Relaxed structures from a DFT study of interstitial H near the interface of ZrO2/SiO2 on Si(001)

They can include metastable forms and reference structures, such as a clean host or a free molecule. Learned potentials proposed many of the starting structures, and made any amorphous part.

A periodic cell (H5O130Si122Zr33, net moment 1 μB), relaxed in r2SCAN:
290
Lattice="10.8885 0 0 0 10.8885 0 1.0815 -0.3679 38.1182" pbc="T T T"
O 2.878 2.754 0.176
O 8.337 8.139 0.224
Si 4.057 3.88 0.312
Si 9.477 9.298 0.292
Si 2.019 7.064 0.411
Si 4.119 9.403 0.436
Si 1.614 1.76 0.454
Si 7.218 6.999 0.523
Si 7.534 1.826 0.594
Si 9.208 3.604 0.631
Si 2.85 0.073 1.635
Si 0.262 8.176 1.568
Si 8.505 0.049 1.743
Si 5.699 2.808 1.678
Si 8.331 5.412 1.818
Si 3.054 5.486 1.75
Si 5.653 8.223 1.769
Si 0.125 2.793 1.887
Si 4.295 1.401 2.998
Si 9.806 6.821 3.021
Si 1.553 9.556 3.022
Si 1.586 4.184 3.101
Si 7.056 9.6 3.072
Si 9.807 1.321 3.222
Si 6.952 4.131 3.181
Si 4.367 6.829 3.155
Si 5.653 0.054 4.409
Si 2.954 2.762 4.401
Si 2.936 8.216 4.408
Si 8.427 8.193 4.394
Si 0.283 -0.027 4.517
Si 8.373 2.734 4.463
Si 0.238 5.519 4.465
Si 5.672 5.492 4.559
Si 1.632 1.396 5.814
Si 7.006 1.392 5.804
Si 4.278 4.106 5.826
Si 9.758 4.118 5.798
Si 1.594 6.874 5.806
Si 7.083 6.861 5.83
Si 9.762 9.524 5.819
Si 4.309 9.567 5.786
Si 8.39 0.028 7.133
Si 2.976 0.041 7.185
Si 0.238 2.754 7.153
Si 5.661 2.754 7.164
Si 2.939 5.502 7.155
Si 8.419 5.475 7.188
Si 0.234 8.187 7.188
Si 5.686 8.216 7.16
Si 4.342 1.398 8.549
Si 9.743 1.389 8.503
Si 1.59 4.142 8.505
Si 7.024 4.107 8.522
Si 4.32 6.837 8.521
Si 1.597 9.553 8.53
Si 7.056 9.576 8.517
Si 9.774 6.833 8.559
Si 2.98 2.811 9.849
Si 5.724 0.04 9.894
Si 11.083 0.007 9.858
Si 8.369 2.732 9.88
Si 5.677 5.472 9.888
Si 11.133 5.467 9.903
Si 2.979 8.207 9.893
Si 8.397 8.213 9.888
Si 1.592 1.413 11.095
Si 9.714 4.115 11.21
Si 1.612 6.841 11.249
Si 7.024 6.857 11.233
Si 4.392 9.556 11.241
Si 7.05 1.374 11.315
Si 4.339 4.123 11.288
Si 9.727 9.563 11.292
Si 3.012 0.133 12.423
Si 11.078 2.679 12.452
Si 2.994 5.525 12.63
Si 8.389 5.521 12.576
Si 11.131 8.2 12.601
Si 8.35 -0.023 12.733
Si 5.694 2.747 12.675
Si 5.721 8.187 12.678
Si 1.541 4.064 13.73
Si 1.711 9.634 13.733
Si 4.303 1.35 13.99
Si 9.808 1.348 13.953
Si 7.053 4.17 13.981
Si 9.764 6.855 13.984
Si 4.303 6.891 14.089
Si 7.031 9.495 14.211
Si 2.617 2.55 15.107
Si 10.968 5.212 15.112
Si 0.589 0.189 15.162
Si 8.739 3.034 15.155
Si 3.311 8.754 15.19
Si 5.106 10.408 15.274
Si 5.905 5.727 15.366
Si 8.262 7.854 15.539
O 1.585 1.394 15.648
O 9.86 4.117 15.692
O 7.075 6.772 15.822
H 0.85 5.812 16.224
O 2.971 3.434 16.428
O 8.054 2.334 16.451
O 11.209 10.191 16.523
O 2.483 8.546 16.621
H 5.359 -0.074 16.686
O 5.267 5.232 16.78
O 8.915 8.072 17.045
Si 1.307 9.291 17.468
Si 7.882 2.661 18.017
Si 2.56 3.414 17.993
O 10.024 5.895 18.123
O 6.445 3.385 18.222
O 1.056 4.008 18.229
Si 5.34 4.569 18.244
O 11.272 8.206 18.223
Si 9.822 7.492 18.274
O 2.647 1.886 18.484
O 9.223 3.438 18.512
O 2.05 10.207 18.568
O 3.816 4.191 18.692
O 7.731 1.244 18.75
Si 10.466 4.471 18.785
Si 2.073 0.701 19.393
O 5.912 5.57 19.388
O 9.144 7.797 19.741
O 11.437 1.128 19.789
O 6.693 10.068 20.035
Si 7.609 0.523 20.174
O 10.586 4.643 20.375
O 9.143 0.15 20.603
O 2.979 0.529 20.72
Si 6.311 5.218 20.924
Si 10.486 0.914 21.063
O 7.743 4.549 21.209
O 6.96 1.456 21.325
Si 9.278 7.939 21.351
Zr 6.06 8.865 21.444
O 5.228 4.149 21.539
O 6.287 6.69 21.635
O 3.296 5.839 21.73
O 10.11 2.28 21.88
O 10.335 8.957 21.903
Zr 9.58 4.314 22.014
O 2.743 3.225 22.14
O 4.182 8.38 22.062
O 7.913 8.512 22.122
O 9.356 6.527 22.165
O 1.649 7.831 22.234
O 11.385 0.256 22.269
Si 3.827 4.403 22.271
Si 3.083 7.245 22.472
Zr 2.855 1.122 22.602
O 5.866 10.171 22.983
Zr 6.78 1.259 23.282
O 11.178 4.747 23.29
Zr 0.775 9.28 23.316
H 8.593 10.104 23.317
O 8.562 0.159 23.53
Zr 7.576 6.705 23.451
O 2.706 10.149 23.62
O 4.568 1.602 23.651
O 1.442 1.869 23.789
O 8.453 2.587 23.773
O 3.803 4.549 23.93
O 6.368 5.112 23.909
Zr 10.298 1.474 24.004
O 8.766 5.074 24.088
O 3.379 7.168 24.119
Zr 1.781 3.812 24.3
O 5.927 7.713 24.35
Zr 4.455 9.188 24.252
Zr 10.401 6.076 24.835
O 11.499 7.836 24.807
O 8.738 7.575 24.893
O 10.82 10.596 24.893
Zr 7.465 3.756 25.121
Zr 4.987 5.946 25.139
O 10.929 2.961 25.428
O 6.778 1.509 25.523
O 1.328 5.418 25.59
O 4.846 -0.236 25.676
Zr 4.629 2.198 25.673
O 2.741 2.875 25.933
O 5.522 3.958 26.092
O 3.604 8.645 26.133
Zr 2.079 7.262 26.227
O 6.725 6.186 26.448
O 8.482 9.866 26.5
O 3.704 5.977 26.68
O 9.761 6.02 26.718
Zr 6.7 -0.071 26.875
Zr 8.237 7.681 26.883
Zr 10.468 10.288 26.922
O 1.643 0.68 27.005
O 7.916 3.676 27.121
O 1.319 9.091 27.089
O 9.988 1.354 27.25
Zr 3.177 10.365 27.181
Zr 0.996 2.606 27.266
O 4.67 1.185 27.552
O 6.457 8.848 27.646
O 9.949 8.141 27.976
Zr 6.547 4.93 28.117
O 1.748 6.757 28.233
O 10.417 3.899 28.338
O 7.248 1.084 28.385
O 2.296 3.706 28.441
Zr 8.917 2.479 28.541
Zr 3.378 5.44 28.689
O 8.064 6.225 28.717
O 4.907 3.808 28.781
Zr 10.003 5.861 28.823
O 5.19 6.469 29.003
O 2.887 9.551 29.037
Zr 0.846 8.541 29.148
O 10.651 10.336 29.076
Zr 5.569 1.925 29.377
O 0.911 1.852 29.528
Zr 5.781 8.389 29.539
O 7.315 3.442 29.606
O 5.345 10.499 29.76
O 3.717 1.497 30.136
O 10.916 7.052 30.252
Zr 2.33 2.969 30.389
O 9.263 1.847 30.471
O 2.76 5.138 30.546
O 7.4 8.268 30.553
Zr 10.887 0.498 30.791
Zr 3.569 10.342 30.757
O 9.576 4.632 30.92
O 1.071 9.384 31.065
O 4.481 8.531 31.153
O 5.869 2.475 31.47
Zr 7.941 3.241 31.603
O 1.932 0.893 31.844
O 1.058 3.659 31.915
Si 7.702 8.432 32.132
O 3.555 3.436 32.227
Si 10.59 4.512 32.158
O 7.074 4.947 32.265
Zr 11.167 7.925 32.34
O 9.169 7.897 32.422
O 9.873 0.017 32.486
O 2.436 7.24 32.468
O 7.422 9.969 32.541
Si 4.843 2.619 32.722
Zr 2.534 5.204 32.681
O 11.24 5.856 32.767
O 7.86 1.711 32.86
O 6.52 7.591 32.954
O 3.197 9.87 32.952
Si 8.409 0.231 33.147
O 4.238 1.161 33.131
Si 2.732 0.511 33.226
O 4.741 5.952 33.198
Zr 4.091 7.987 33.215
O 9.767 3.643 33.297
Si 6.392 5.946 33.301
O 5.447 3.335 34.06
O 11.211 8.734 34.154
O 1.911 0.804 34.55
O 2.39 5.227 34.646
O 7.207 5.841 34.712
O 8.271 0.07 34.773
Si 9.989 3.469 34.948
O 3.402 7.626 35.063
O 11.512 2.915 35.299
O 8.796 2.53 35.47
O 3.489 2.57 35.549
O 9.649 4.939 35.521
O 9.254 7.494 35.452
Si 5.12 2.816 35.585
Si 10.748 8.165 35.586
O 6.206 1.587 35.733
Si 1.957 1.987 35.667
Si 8.491 6.082 35.687
Si 2.417 6.47 35.679
Si 7.821 1.261 35.771
O 11.806 7.008 35.98
O 5.454 3.826 36.825
O 10.802 9.262 36.813
O 1.871 1.296 37.132
O 2.858 5.89 37.134
O 7.861 6.028 37.185
O 8.168 0.804 37.273
H 5.848 9.601 37.34
H 10.783 3.661 37.425
O 4.122 7.893 38.083

A periodic cell (H5O130Si122Zr33, net moment 1 μB), relaxed in r2SCAN:
290
Lattice="10.8885 0 0 0 10.8885 0 1.0815 -0.3679 38.1182" pbc="T T T"
O 2.868 2.763 0.189
O 8.322 8.14 0.218
Si 4.047 3.888 0.328
Si 9.463 9.299 0.292
Si 1.998 7.067 0.42
Si 4.098 9.407 0.44
Si 1.6 1.775 0.468
Si 7.193 7.007 0.512
Si 7.518 1.822 0.581
Si 9.19 3.605 0.632
Si 2.83 0.077 1.638
Si 0.242 8.177 1.574
Si 8.488 0.05 1.74
Si 5.686 2.803 1.679
Si 8.305 5.414 1.809
Si 3.036 5.49 1.76
Si 5.635 8.227 1.769
Si 0.104 2.8 1.897
Si 4.279 1.401 3
Si 9.782 6.819 3.02
Si 1.535 9.558 3.025
Si 1.567 4.188 3.108
Si 7.039 9.602 3.072
Si 9.787 1.32 3.224
Si 6.936 4.129 3.181
Si 4.351 6.834 3.159
Si 5.635 0.053 4.411
Si 2.936 2.761 4.403
Si 2.918 8.217 4.413
Si 8.407 8.192 4.394
Si 0.263 -0.027 4.519
Si 8.355 2.733 4.467
Si 0.216 5.52 4.468
Si 5.653 5.491 4.558
Si 1.614 1.394 5.815
Si 6.987 1.389 5.807
Si 4.259 4.104 5.826
Si 9.74 4.115 5.802
Si 1.574 6.873 5.808
Si 7.065 6.859 5.83
Si 9.742 9.522 5.82
Si 4.292 9.567 5.79
Si 8.37 0.021 7.137
Si 2.958 0.039 7.186
Si 0.221 2.751 7.157
Si 5.643 2.753 7.164
Si 2.917 5.496 7.157
Si 8.4 5.472 7.189
Si 0.212 8.184 7.189
Si 5.668 8.212 7.163
Si 4.323 1.398 8.547
Si 9.724 1.383 8.503
Si 1.571 4.137 8.513
Si 7.006 4.104 8.524
Si 4.302 6.83 8.52
Si 1.578 9.549 8.527
Si 7.038 9.567 8.525
Si 9.754 6.829 8.561
Si 5.704 0.042 9.89
Si 11.063 -0.001 9.856
Si 8.352 2.729 9.88
Si 2.965 2.806 9.855
Si 5.658 5.466 9.89
Si 11.108 5.463 9.907
Si 2.958 8.199 9.886
Si 8.376 8.197 9.9
Si 1.573 1.403 11.09
Si 9.691 4.11 11.219
Si 1.592 6.835 11.246
Si 4.37 9.551 11.223
Si 7.032 1.375 11.313
Si 4.327 4.12 11.297
Si 7.003 6.835 11.251
Si 9.711 9.553 11.292
Si 2.986 0.113 12.413
Si 11.067 2.676 12.446
Si 2.974 5.524 12.63
Si 8.356 5.489 12.611
Si 11.112 8.187 12.604
Si 8.331 -0.026 12.722
Si 5.685 2.745 12.688
Si 5.696 8.193 12.664
Si 1.531 4.053 13.732
Si 1.69 9.623 13.737
Si 9.793 1.341 13.935
Si 4.285 1.329 13.964
Si 9.741 6.843 13.986
Si 7.031 4.135 14.053
Si 4.275 6.913 14.074
Si 7.01 9.497 14.195
Si 0.565 0.188 15.149
Si 2.615 2.524 15.09
Si 10.951 5.197 15.105
Si 8.745 2.979 15.21
Si 3.291 8.769 15.21
Si 5.093 10.41 15.269
Si 5.87 5.762 15.354
Si 8.241 7.87 15.525
O 1.567 1.388 15.637
O 9.861 4.092 15.709
O 7.063 6.779 15.811
H 0.862 5.817 16.185
O 3.029 3.36 16.422
O 8.188 2.196 16.533
O 11.172 10.207 16.517
H 5.353 -0.055 16.675
O 2.473 8.608 16.653
O 5.156 5.362 16.764
O 8.879 8.133 17.028
Si 1.272 9.335 17.484
Si 7.867 2.699 18.035
Si 2.552 3.412 17.967
O 6.422 3.434 17.961
O 10.007 5.939 17.99
O 1.039 4.025 18.091
Si 5.31 4.593 18.166
Si 9.789 7.524 18.241
O 11.238 8.238 18.221
O 9.184 3.531 18.52
O 2.578 1.923 18.561
O 1.959 10.265 18.604
O 3.804 4.203 18.664
Si 10.472 4.533 18.657
O 7.619 1.466 19.016
O 5.969 5.496 19.341
Si 1.996 0.738 19.465
O 9.112 7.742 19.72
O 11.372 1.17 19.897
O 10.685 4.766 20.234
O 6.651 10.201 20.179
Si 7.536 0.631 20.384
O 9.078 0.255 20.756
O 2.895 0.521 20.78
Si 6.281 5.159 20.89
Si 10.432 0.995 21.182
O 7.76 4.65 21.292
Si 9.225 7.969 21.329
Zr 5.866 8.748 21.294
O 5.209 4.069 21.465
O 6.115 6.586 21.641
O 6.984 1.479 21.657
O 3.208 5.752 21.704
O 10.294 9.015 21.805
Zr 9.725 4.418 21.871
O 10.098 2.395 21.977
O 7.792 8.393 22.03
O 4.028 8.286 22.055
O 2.77 3.124 22.161
Si 3.82 4.338 22.226
O 9.447 6.571 22.198
O 1.488 7.668 22.339
O 11.224 0.31 22.431
Si 2.963 7.137 22.495
Zr 3.128 0.972 22.68
O 5.052 10.564 22.651
O 11.293 4.732 23.177
Zr 7.537 6.523 23.304
Zr 0.689 9.258 23.305
Zr 6.437 0.986 23.477
O 2.588 10.039 23.599
O 4.668 1.979 23.781
O 1.695 1.742 23.943
O 3.839 4.562 23.879
O 8.857 4.838 23.981
O 6.44 4.935 24.006
Zr 10.46 1.51 24.131
O 8.459 2.023 24.083
O 3.334 7.1 24.123
Zr 4.478 9.121 24.143
Zr 1.866 3.763 24.241
O 5.905 7.547 24.249
H 7.628 9.468 24.414
O 6.923 10.11 24.588
Zr 10.458 6.042 24.655
O 8.673 7.407 24.791
O 11.397 7.894 24.865
O 10.553 10.547 24.916
Zr 4.989 5.895 25.134
Zr 7.575 3.599 25.161
O 11.019 2.993 25.414
O 1.365 5.477 25.435
O 4.63 -0.052 25.503
O 6.567 1.714 25.539
Zr 4.516 2.267 25.895
O 2.734 3.148 26.026
O 3.602 8.624 26.004
O 5.593 3.994 26.178
Zr 2.075 7.261 26.178
O 9.858 5.941 26.596
O 6.671 6.308 26.56
Zr 6.61 -0.108 26.728
O 3.716 5.99 26.68
Zr 8.413 7.396 26.82
O 8.374 9.566 26.81
O 1.947 0.781 27.009
Zr 10.377 10.135 26.987
O 8.025 3.712 27.074
O 1.371 9.14 27.113
O 10.067 1.259 27.225
Zr 3.341 10.267 27.169
Zr 1.079 2.566 27.302
O 4.758 1.146 27.608
O 5.58 9.373 27.693
O 10.118 7.985 27.984
Zr 6.551 4.912 28.123
O 1.764 6.72 28.198
O 7.293 1.066 28.254
O 10.451 3.843 28.324
Zr 8.945 2.401 28.508
O 2.292 3.725 28.497
Zr 3.426 5.435 28.685
O 8.218 6.111 28.661
O 4.93 3.817 28.789
Zr 10.167 5.817 28.823
O 5.234 6.496 29.009
O 3.03 9.497 29.103
O 10.656 10.272 29.079
Zr 0.959 8.516 29.161
Zr 5.642 1.834 29.436
O 0.938 1.825 29.548
Zr 5.584 8.481 29.54
O 7.346 3.386 29.567
O 5.413 -0.21 30.094
O 3.703 1.555 30.111
O 11.054 7.015 30.275
O 9.274 1.815 30.434
Zr 2.337 2.998 30.419
O 7.319 8.36 30.392
O 2.787 5.183 30.551
Zr 10.903 0.48 30.789
Zr 3.548 10.448 30.822
O 9.625 4.633 30.911
O 1.107 9.415 31.071
O 4.45 8.57 31.196
O 5.886 2.528 31.488
Zr 7.968 3.262 31.576
O 1.945 0.931 31.876
O 1.081 3.702 31.951
Si 7.697 8.482 31.968
O 3.571 3.479 32.236
Si 10.605 4.544 32.181
O 7.099 4.967 32.233
O 9.18 7.956 32.22
Zr 11.171 7.95 32.328
O 7.457 10.006 32.449
O 9.906 0.054 32.502
O 2.436 7.282 32.502
Si 4.857 2.665 32.735
Zr 2.547 5.245 32.681
O 7.891 1.739 32.831
O 11.231 5.892 32.801
O 6.57 7.62 32.844
O 3.201 9.916 32.999
Si 8.419 0.249 33.117
O 4.239 1.208 33.144
O 4.769 6.007 33.179
Si 6.422 5.997 33.244
Zr 4.091 8.023 33.239
Si 2.736 0.556 33.269
O 9.768 3.67 33.301
O 5.45 3.377 34.079
O 11.172 8.761 34.142
O 1.899 0.843 34.58
O 2.419 5.246 34.646
O 8.227 0.079 34.739
O 7.206 5.897 34.672
Si 9.977 3.49 34.953
O 3.412 7.646 35.089
O 11.506 2.957 35.312
O 9.246 7.512 35.439
O 8.797 2.527 35.458
O 9.617 4.951 35.531
O 3.484 2.603 35.564
Si 5.116 2.846 35.597
Si 10.739 8.18 35.577
O 6.197 1.611 35.735
Si 1.948 2.032 35.69
Si 8.471 6.108 35.675
Si 2.42 6.486 35.683
Si 7.808 1.267 35.755
O 11.803 7.023 35.952
O 5.451 3.845 36.846
O 10.796 9.266 36.815
O 1.855 1.333 37.148
O 2.831 5.897 37.142
O 7.827 6.059 37.167
O 8.161 0.801 37.255
H 5.824 9.604 37.341
H 10.771 3.663 37.429
O 4.101 7.895 38.092

A periodic cell (H5O130Si122Zr33, charge +1), relaxed in HSE06:
290
Lattice="10.8885 0 0 0 10.8885 0 1.0815 -0.3679 38.1182" pbc="T T T"
O 2.861 2.73 0.175
O 8.318 8.113 0.215
Si 4.039 3.85 0.327
Si 9.46 9.266 0.302
Si 1.994 7.047 0.413
Si 4.087 9.385 0.448
Si 1.598 1.742 0.458
Si 7.192 6.981 0.51
Si 7.51 1.798 0.588
Si 9.171 3.575 0.645
Si 2.818 0.052 1.645
Si 0.233 8.144 1.579
Si 8.473 0.017 1.737
Si 5.672 2.77 1.682
Si 3.023 5.459 1.748
Si 8.292 5.389 1.816
Si 5.624 8.196 1.764
Si 0.096 2.766 1.886
Si 4.262 1.376 3.005
Si 9.769 6.792 3.023
Si 1.519 9.533 3.027
Si 1.552 4.16 3.1
Si 7.023 9.573 3.07
Si 9.773 1.292 3.216
Si 6.917 4.104 3.179
Si 4.336 6.803 3.152
Si 5.618 0.025 4.407
Si 2.917 2.738 4.4
Si 2.903 8.189 4.406
Si 8.39 8.166 4.392
Si 8.339 2.707 4.457
Si 0.2 5.49 4.464
Si 0.243 10.835 4.517
Si 5.633 5.463 4.556
Si 1.593 1.371 5.809
Si 6.969 1.365 5.8
Si 4.238 4.081 5.824
Si 9.72 4.089 5.795
Si 1.556 6.848 5.801
Si 7.044 6.834 5.826
Si 4.272 9.541 5.785
Si 9.721 9.498 5.817
Si 8.348 0 7.13
Si 2.936 0.015 7.178
Si 5.622 2.727 7.157
Si 11.087 2.726 7.15
Si 8.378 5.447 7.182
Si 2.896 5.474 7.151
Si 5.646 8.188 7.156
Si 11.081 8.159 7.182
Si 4.298 1.375 8.541
Si 9.699 1.362 8.496
Si 1.547 4.116 8.502
Si 6.981 4.081 8.515
Si 4.277 6.81 8.513
Si 1.555 9.528 8.52
Si 7.014 9.547 8.515
Si 9.73 6.807 8.552
Si 11.037 -0.023 9.846
Si 2.936 2.785 9.845
Si 5.679 0.018 9.881
Si 8.326 2.708 9.871
Si 5.63 5.444 9.879
Si 11.085 5.441 9.895
Si 2.933 8.18 9.881
Si 8.351 8.178 9.887
Si 1.541 1.385 11.082
Si 9.665 4.093 11.205
Si 1.564 6.816 11.238
Si 6.973 6.819 11.233
Si 4.345 9.531 11.218
Si 7.004 1.353 11.303
Si 4.295 4.101 11.284
Si 9.684 9.534 11.282
Si 2.959 0.098 12.401
Si 11.03 2.656 12.437
Si 2.944 5.505 12.621
Si 8.331 5.478 12.587
Si 11.081 8.167 12.594
Si 8.303 -0.048 12.712
Si 5.652 2.726 12.668
Si 5.668 8.169 12.656
Si 1.493 4.039 13.719
Si 1.66 9.606 13.721
Si 9.754 1.327 13.933
Si 4.252 1.318 13.952
Si 7.004 4.124 14.014
Si 9.704 6.828 13.978
Si 4.247 6.891 14.069
Si 6.982 9.473 14.183
Si 0.535 0.175 15.127
Si 2.574 2.512 15.076
Si 10.902 5.174 15.091
Si 8.694 2.972 15.197
Si 3.265 8.758 15.188
Si 5.065 10.393 15.24
Si 5.854 5.735 15.332
Si 8.206 7.849 15.528
O 1.536 1.37 15.621
O 9.808 4.078 15.7
O 7.028 6.761 15.814
H 0.787 5.783 16.195
O 2.961 3.358 16.416
O 8.098 2.227 16.531
O 11.143 10.195 16.5
O 2.46 8.617 16.648
H 5.323 -0.084 16.651
O 5.173 5.277 16.744
O 8.834 8.099 17.052
Si 1.243 9.327 17.458
Si 2.511 3.414 17.959
Si 7.842 2.677 18.053
O 6.399 3.41 18.112
O 1.012 4.042 18.141
O 9.962 5.936 18.087
Si 5.283 4.577 18.175
O 11.216 8.227 18.204
Si 9.765 7.529 18.258
O 9.168 3.494 18.529
O 2.526 1.925 18.554
O 1.9 10.258 18.605
O 3.771 4.192 18.656
Si 10.436 4.512 18.697
O 7.638 1.401 19.006
O 5.892 5.546 19.338
Si 1.95 0.735 19.442
O 9.13 7.811 19.765
O 11.336 1.18 19.918
O 6.643 10.108 20.108
O 10.613 4.695 20.291
Si 7.519 0.572 20.364
O 9.055 0.226 20.809
O 2.867 0.534 20.758
Si 6.249 5.172 20.869
Si 10.407 0.996 21.206
O 7.703 4.592 21.247
Zr 5.944 8.757 21.335
Si 9.209 7.973 21.375
O 5.141 4.122 21.452
O 6.889 1.354 21.639
O 3.134 5.806 21.644
O 6.158 6.616 21.619
Zr 9.623 4.397 21.896
O 10.042 2.368 22.034
O 4.054 8.303 21.98
O 10.209 9.019 21.983
O 2.671 3.197 22.122
O 7.773 8.418 22.077
Si 3.738 4.395 22.171
O 9.358 6.554 22.201
O 1.491 7.796 22.298
O 11.293 0.336 22.419
Si 2.939 7.198 22.425
Zr 2.811 1.111 22.631
O 5.636 10.071 22.825
O 11.173 4.766 23.216
Zr 7.484 6.554 23.376
Zr 0.682 9.309 23.356
Zr 6.476 0.931 23.517
O 2.631 10.113 23.563
O 4.49 1.662 23.715
O 3.769 4.591 23.817
O 1.531 1.883 23.929
O 6.353 4.972 23.95
O 8.754 4.905 24.031
O 8.369 2.133 24.085
O 3.29 7.13 24.06
Zr 10.366 1.576 24.204
Zr 4.344 9.072 24.173
Zr 1.793 3.879 24.261
O 5.847 7.583 24.272
H 7.855 9.589 24.524
Zr 10.378 6.091 24.665
O 7.454 10.436 24.742
O 8.647 7.45 24.82
O 11.368 7.941 24.887
O 10.559 10.609 24.948
Zr 4.915 5.854 25.123
Zr 7.416 3.64 25.172
O 1.301 5.547 25.427
O 4.793 -0.223 25.505
O 6.42 1.757 25.479
O 10.978 3.012 25.482
Zr 4.353 2.105 25.875
O 2.72 3.286 25.964
O 3.532 8.607 26.018
O 5.45 3.949 26.096
Zr 2.008 7.283 26.232
O 6.688 6.203 26.502
O 9.831 5.941 26.595
Zr 6.649 -0.1 26.737
O 3.663 6.021 26.653
O 2.423 0.966 26.791
Zr 8.39 7.354 26.854
O 8.35 9.468 26.948
Zr 10.326 10.077 27.022
O 7.975 3.683 27.059
O 1.373 9.257 27.154
Zr 3.457 10.22 27.233
O 10.208 1.223 27.255
Zr 1.164 2.561 27.293
O 4.897 1.098 27.592
O 5.578 9.367 27.715
O 10.176 7.938 27.961
Zr 6.574 4.888 28.129
O 7.385 1.074 28.208
O 1.841 6.795 28.229
O 10.495 3.852 28.299
Zr 9.009 2.409 28.475
O 2.336 3.741 28.465
Zr 3.47 5.45 28.674
O 8.215 6.107 28.657
O 4.977 3.824 28.787
Zr 10.165 5.813 28.844
O 5.269 6.504 28.969
O 10.624 10.246 29.086
Zr 0.958 8.533 29.192
O 3.018 9.58 29.151
Zr 5.714 1.838 29.417
O 1.056 1.772 29.455
O 7.398 3.366 29.549
Zr 5.654 8.473 29.557
O 5.504 -0.194 30.083
O 3.786 1.573 30.076
O 11.067 6.994 30.25
O 9.363 1.839 30.376
Zr 2.396 2.99 30.379
O 7.377 8.343 30.392
O 2.843 5.163 30.515
Zr 10.944 0.479 30.764
Zr 3.67 10.49 30.837
O 9.652 4.636 30.888
O 1.039 9.392 31.081
O 4.507 8.587 31.17
O 5.924 2.542 31.461
Zr 8.002 3.269 31.564
O 1.989 0.909 31.821
O 1.116 3.684 31.871
Si 7.748 8.463 31.973
Si 10.648 4.521 32.147
O 3.596 3.47 32.2
O 7.135 4.953 32.23
O 9.219 7.918 32.218
Zr 11.194 7.925 32.348
O 7.522 9.989 32.436
O 9.948 0.084 32.458
O 2.476 7.265 32.464
Si 4.883 2.658 32.703
Zr 2.58 5.233 32.656
O 7.929 1.728 32.762
O 11.292 5.86 32.759
O 6.608 7.608 32.827
O 3.234 9.905 32.961
Si 8.466 0.252 33.092
O 4.263 1.183 33.052
O 4.804 6.009 33.145
Si 2.756 0.541 33.233
Si 6.456 5.989 33.236
Zr 4.109 8.004 33.224
O 9.819 3.652 33.268
O 5.454 3.348 34.058
O 11.173 8.746 34.134
O 1.917 0.836 34.533
O 2.467 5.252 34.602
O 8.269 0.09 34.705
O 7.228 5.89 34.662
Si 10.011 3.475 34.933
O 3.442 7.638 35.051
O 11.536 2.94 35.292
O 8.823 2.517 35.411
O 9.27 7.488 35.431
O 3.506 2.558 35.53
O 9.637 4.936 35.493
Si 5.134 2.814 35.585
Si 10.755 8.161 35.579
Si 7.839 1.262 35.738
O 6.228 1.591 35.691
Si 1.969 2.001 35.674
Si 8.493 6.089 35.672
Si 2.453 6.478 35.66
O 11.834 7.007 35.9
O 5.455 3.797 36.84
O 10.815 9.226 36.822
O 1.874 1.294 37.12
O 2.85 5.896 37.116
O 8.182 0.811 37.235
O 7.85 6.027 37.156
H 5.81 9.587 37.349
H 10.723 3.619 37.426
O 4.085 7.884 38.094
